First-principles data

Crystal  Case  Functional  Remark  Result
hydroxylated monoclinic HfO2(-111), with 2.3 terminal OH and 2.3 bridging OH per nm²  surface Hf atom (bonded to 6 O, and to Cl of the adsorbate; 1.5 Å below the adsorbate-free surface's top heavy atom; one of 2 alike) beside reacted Si(nPr)Cl3 (split into C3H7Cl2Si (on Hf and O) and Cl (on Hf)), coverage 0.76 per nm²  HSE06 ΔSCF on r2SCAN+rVV10 geometries  its lab check passed, but had no case like this; other products may be lower; less sure for a transition metal in a compound  binding energy offset of the hafnium 4f7/2 photoemission peak from the substrate's own peak 0.09 eV
OH-terminated amorphous SiO2 (4.1 OH nm⁻²)  Hf atom (in C5H5Hf; bonded to 5 C, and to 3 O of the surface) of the adsorbed product of the step O-H* + (O)2Hf(C5H5)(NMe2)* → (O)3Hf(C5H5)* + HNMe2 (earlier: HfCp(NMe2)3 binds at O-H and loses NMe2 as HNMe2, then the grafted group loses NMe2 as HNMe2 to another O-H), areal coverage of 0.69 per square nanometer  r2SCAN ΔSCF on r2SCAN+rVV10 geometries  not checked against measurements; one small patch, and a learned potential made the glass; the surface is metastable, as it has a lower form; the product may have lower forms; less sure for a transition metal in a compound  Hf 4f7/2 core-level shift relative to Hf bonded to 3 N and 5 C in gas-phase HfCp(NMe2)3 2.30 eV; initial-state part of the Hf 4f7/2 shift (relative to Hf bonded to 3 N and 5 C in gaseous HfCp(NMe2)3) 2.47 eV; final-state (screening) part of the Hf 4f7/2 shift (relative to Hf bonded to 3 N and 5 C in gaseous HfCp(NMe2)3) -0.17 eV